DFT results

Calculations on InB3N4 (space group Amm2) with PBEsol (remark: doubtful: two programs disagree under PBEsol) yield a mean electron mass of 0.38 electron masses.